Simulation summary

## HfO2: monoclinic HfO2 with 2 C and 2 F added, and 2 O removed, structure be8ce1
r²SCAN results
relative energy (starting structure = 0): -1.21 eV

## (2-1-11)-oriented intermetallic VNiPt7 surface [P312, #149]
learned potential, on a structure that it relaxed and DFT didn't results
MLIP adsorption energy of H (MLIP-relaxed structure, no DFT relaxation): -0.50 eV
OH adsorption energy E_ads by machine-learned force field (MLFF-optimised geometry, not re-optimised with DFT): -0.44 eV
machine-learning force field (MLFF) ΔE_ads(H) − ΔE_ads(OH) after MLFF relaxation with no DFT refinement: -0.06 eV